Computed values

AgCoF6 (P-1, No. 2)
functional: DFT-r2SCAN
net moment: 0.00 μB/atom

Rb3YF6 (I4/mmm, No. 139)
functional: r²SCAN0
net moment: 0.00 μB/atom

Ta5Ge3 (I4/mcm, No. 140)
functional: DFT-r2SCAN
net moment: 0.00 μB/atom

HfZrC (Imma, No. 74)
functional: DFT-r2SCAN
net moment: 0.00 μB/atom

SmAlO3 (Pnma)
functional: r²SCAN+rVV10
remark: 4f moments left out
net moment: 0.00 μB/atom

NaIn5S8 (F-43m)
functional: r²SCAN+rVV10
net moment: 0.00 μB/atom

ordered CaSe0.25S0.75 (Pm-3m, No. 221)
functional: DFT-HSE06
net moment: 0.00 μB/atom

T2-MgAl2C2 (P-3m1)
functional: DFT-r2SCAN
net moment: 0.00 μB/atom